Simulation summary

formula; symmetry; system; method; remark; result
amorphous SiO2 with 4.1 OH groups/nm²; -; "C atom (in a molecule with no bond to the surface; bonded to H and 2 C; one of 2 alike) of intact adsorbed pyrrole, coverage 0.69 × 10¹⁴ cm⁻²"; HSE06 ΔSCF on r2SCAN+rVV10 geometries; "not checked against measurements; one small patch, and a learned potential made the glass; the surface is metastable, as it has a lower form"; core-level C 1s binding-energy shift (relative to C bonded to H and 2 C in gaseous pyrrole) 0.14 eV
SiI2N(C(CH3)(NCH3))(CH3)* → Me-amd* + SiI2* on the Si-terminated CoSi2(111) surface; -; Me-amd: N,N'-dimethylacetamidinate; RPBE//rev-vdW-DF2; -; activation barrier from the adsorbed reactant 0.72 eV
bare monoclinic WO3(001); -; ordered monolayer of the amine C4H11N (R-NH2 → RNH2*, R = butyl); BEEF-vdW on rev-vdW-DF2 geometries; "not checked against measurements; a small difference, which magnifies errors"; reaction energy per added molecule (on going from 1.84 to 3.69 per nm², negative if favourable) -1.4 eV
zinc-blende GeSi; -; Sn_{Si}; DD-RSH-CAM; -; only stable charge 0.00 e
InAs (F-43m) with 6.25% of the In atoms replaced by Si (1.1×10²¹ cm⁻³); -; periodic impurity array (q = 0), undoped r2SCAN+rVV10 latt. params., w/o SOC; LAK on r2SCAN geometries; not checked against measurements; number of free electrons per dopant 1
Si(100)-(2×1), with one H on each dimer atom; -; etch step (*Si)2(*SiH)SiH + H2(g) → (*Si)2SiH2 + *SiH2 (H2 breaking the Si-Si dimer bond), 1.18 nm² cell; transition-state theory on ωB97M-V//r2SCAN+rVV10 with a CCSD(T) cluster correction; r2SCAN+rVV10 missed its lab check on barriers; "log10 of the rate of crossing the barrier in s⁻¹ (from the gas at 1 Torr, per free site, 25 °C) -41.8; log10 of the rate of crossing the barrier in s⁻¹ (from the gas at 1 Torr, per free site, 250 °C) -21.8; log10 of the rate of crossing the barrier in s⁻¹ (from the gas at 1 Torr, per free site, 600 °C) -11.2"
organosilicate glass (SiCOH) with one methyl group to each Si (modelled as Si22C22O33H66); -; one CO molecule; rev-vdW-DF2 on r2SCAN+rVV10 geometries; "not checked against measurements; the glass is a bond-switching model"; solution energy at the lowest site (from the free gas, negative if bound, median over 5 cells) -0.20 eV
amorphous In-Ga oxide (In:Ga = 1:2); -; "O atom (bonded to 1 In and 2 Ga; to 2 In and 1 Ga without the defect; 2.50 Å from the defect) at an O vacancy holding two H (charge 0; as two H on metals; the missing O was bonded to 1 In and 2 Ga; nearest metals Ga at 1.9 Å, In at 2.4 Å, In at 3.1 Å, Ga at 3.3 Å and Ga at 3.4 Å)"; r2SCAN; "not checked against measurements; a learned potential made the glass; includes a lasting rearrangement of the glass; with the core hole its sign may differ"; "initial-state O 1s binding-energy shift (relative to its element's mean in the defect-free film) -0.58 eV; initial-state O 1s binding-energy shift (relative to the same atom without the defect) 0.02 eV"
amorphous In-Ga-Zn oxide (In:Ga:Zn = 2:1:2); -; "Ga atom (bonded to 4 O; 2.83 Å from the defect) at an O vacancy (charge +2; the missing O was bonded to 2 Ga and 1 Zn; nearest metals Zn at 2.1 Å, Ga at 2.3 Å, Ga at 2.8 Å, Zn at 3.1 Å and In at 3.1 Å)"; LAK on r2SCAN geometries; "such values missed their lab check; a learned potential made the glass"; quadrupole coupling C_Q of ⁷¹Ga 28.3 MHz
zinc-blende AlP; F-43m; vacancy on P's site, charge +3, no free-carrier scattering; r2SCAN + T-matrix and Boltzmann transport; "this method missed its lab check on dopants that give free carriers; the defect's scattering is probably a little low; a lower structure may have been missed; this charge state may not be the stable one"; "lattice thermal conductivity at 300 K (1e17 defects/cm³) 105 W/(m K); lattice thermal conductivity at 300 K (1e18 defects/cm³) 102 W/(m K); lattice thermal conductivity at 300 K (1e19 defects/cm³) 81.4 W/(m K); lattice thermal conductivity at 300 K (1e20 defects/cm³) 36.3 W/(m K); lattice thermal conductivity at 300 K (1e21 defects/cm³) 11.6 W/(m K)"
4H-silicon carbide; -; (O_{C} + O_{C}) complex, polytype 4H, defect charge +2, C position with 4-fold Si coordination at 1.88-1.90 Å; r2SCAN; -; "Bader charge of C (mean over 2 atoms 3.0 Å from the defect's centre) -2.72 e; Bader charge of Si (one atom 3.1 Å from the defect's centre) 2.80 e; Bader charge of C (one atom 3.4 Å from the defect's centre) -2.74 e; Bader charge of C (mean over 2 atoms 3.6 Å from the defect's centre) -2.72 e; Bader charge of C (one atom 3.7 Å from the defect's centre) -2.73 e; Bader charge of Si (one atom 3.9 Å from the defect's centre) 2.13 e"
Σ17(530)[001] symmetric tilt grain boundary of fcc silver; -; -; r2SCAN; not checked against measurements; "work of separation to the crystal's plain, relaxed faces 1.69 J/m²; work of cleaving the perfect crystal on the boundary's planes 2.23 J/m²"
AlH(CH3)2 adsorbate on the NiAl(110) slab with mixed Al–Ni termination and a pre-existing adlayer of 8.5 CO units per nm²; -; supercell area of 0.94 nm²; rev-vdW-DF2; -; "net Bader charge on the adsorbate 0.11 e; work function change on adsorption -0.24 eV; highest harmonic wavenumber of the adsorbate 3020 cm-1"
dissociation of adsorbed Ti(NH2)I3 into adsorbed Ti(NH2)I2 and I on the N/Ti-terminated TiN(100) surface; -; -; rev-vdW-DF2; "this method missed its lab check; no saddle was found on the path"; energy of the proposed path's top above the adsorbed reactant 0.68 eV
one H2 molecule on free-standing graphene with a divacancy whose 4 rim atoms are replaced by N; -; at the equilibrium physisorption geometry; r2SCAN+rVV10; the molecule can also react with the sheet; "distance of its centre of mass from the sheet's mid-plane 2.36 Å; lateral distance of its centre of mass from the defect's centre 0.31 Å; acute angle between the molecule's axis and the sheet's normal 15 degrees; Bader charge of the molecule 0.00 e; shortest distance from the molecule's H to the sheet's N 2.76 Å; shortest distance from the molecule's H to the sheet's C 3.18 Å"
amorphous Si3N4 surface with 4.3 NH2 nm⁻² and 4.3 NH nm⁻²; -; "tricarbonyl(trimethylenemethane)ruthenium adsorbed on a full inhibitor layer of benzoic acid (bound by PhCOOH + NH2* → C7H5O2* + NH3; 4.3 per nm²), supercell area 1.16 nm², p_gas = 10 Pa"; transition-state theory on optB88-vdW//r2SCAN+rVV10; "not checked against measurements; one patch of a glass that a learned potential made; the slab has a lower form; with estimated vibrations"; log10 of the equilibrium fractional coverage by the intact molecule, ignoring reactions (250 °C) -8.0
bare hexagonal La2O3(0001); -; reaction Hf(NMe2)4 → Hf(NMe2)3* + NMe2* (dissociative adsorption), 1.20 nm² supercell; r2SCAN+rVV10; the saddle may be that of another motion; "Bader charge of the reacting La atom at the transition state 2.07 e; Bader charge of the reacting O atom at the transition state -1.38 e; Bader charge of the reacting Hf atom at the transition state 2.42 e; Bader charge of the reacting N atom at the transition state -1.20 e"
Chevrel-phase LuMo6Se8; -; r2SCAN-relaxed structure; HSE06 + Boltzmann transport with a constant mean free path; not checked against measurements; "transverse orbital magnetoresistance Δρ/ρ (averaged over three axes, with field times mean free path at 100 T nm) 1.4 %; transverse orbital magnetoresistance Δρ/ρ (averaged over three axes, with field times mean free path at 1000 T nm) 41 %; longitudinal orbital magnetoresistance Δρ/ρ (averaged over three axes, with field times mean free path at 100 T nm) 0.67 %; longitudinal orbital magnetoresistance Δρ/ρ (averaged over three axes, with field times mean free path at 1000 T nm) 26 %"
Ge•(O₂Ge) dangling bond near the Ge(001)/GeO2 boundary in interface model 2; -; 1.1 Å into the amorphous GeO2 from interface 1, total charge 0, reaction: Ge• + HF → Ge-F + H; LC-ωPBE; "one path at one site in one model; an end point may not be fully relaxed; not checked against measurements"; "energy of the final state relative to the neutral dangling bond alone and HF in the gas 0.78 eV; reaction energy from separated reactants to separated products 0.72 eV"
clean (001)-oriented monoclinic HfO2 surface; -; "C atom (bonded to 3 H and C; one of 2 alike) of intact adsorbed acetylacetone (enol), coverage 0.95 × 10¹⁴ cm⁻²"; r2SCAN ΔSCF on r2SCAN+rVV10 geometries; "not checked against measurements; the surface is metastable, as it has a lower form; at best metastable, as a reacted form is lower; a bond of the surface opens"; "core-level C 1s binding-energy shift (relative to C bonded to 3 H and C in gaseous Hacac, 1.50 Å from its heavy neighbour) -0.80 eV; initial-state part of the C 1s shift (relative to C bonded to 3 H and C in gaseous Hacac, 1.50 Å from its heavy neighbour) 0.28 eV; final-state (screening) part of the C 1s shift (relative to C bonded to 3 H and C in gaseous Hacac, 1.50 Å from its heavy neighbour) -1.08 eV"
gas-phase reaction GaH2(nPr) → GaH3 + propene; -; -; PBE0-D3(BJ); the same calculation in ωB97M-V missed its lab check; "activation enthalpy at 298 K (one step) 117.6 kJ/mol; activation entropy at 298 K and 1 bar (one step) -18 J/(mol K)"
pair of neutral Ni and Zr atoms in vacuum; -; energetically most favorable electronic state identified; scalar-relativistic r2SCAN; -; "highest occupied orbital energy (0.25 Å apart) -4.59 eV; highest occupied orbital energy (0.3 Å apart) -5.42 eV; highest occupied orbital energy (0.35 Å apart) -6.43 eV; highest occupied orbital energy (0.4 Å apart) -6.12 eV; highest occupied orbital energy (0.45 Å apart) -4.49 eV; highest occupied orbital energy (0.5 Å apart) -3.27 eV"
solid W(C4H6)3 (C4H6 has SMILES C=CC=C); -; molecular crystal, P63/m, Z = 2 per primitive cell, hypothetical packing taken from the Mo analogue, ordered model of a disordered structure; r2SCAN-D4//rev-vdW-DF2; the same calculation in rev-vdW-DF2 missed its lab check on differences between like compounds; "static sublimation energy (no vibrations) 85.7 kJ/mol; sublimation enthalpy at 298 K 80.9 kJ/mol; D4 dispersion part of the static sublimation energy 58.6 kJ/mol"
the reaction Sc(Cp)* → Sc(cyclo[CCHCHCHCH])* + H* on Sc/Si-terminated ScSi(010) (axes c < a < b); -; -; harmonic transition-state theory on RPBE//rev-vdW-DF2; the program warned about an electronic state; "log10 of the forward rate constant in s⁻¹ (200 °C) 4.5; log10 of the forward rate constant in s⁻¹ (300 °C) 6.0; log10 of the forward rate constant in s⁻¹ (400 °C) 7.0; log10 of the backward rate constant in s⁻¹ (300 °C, per site at unit coverages) 5.3"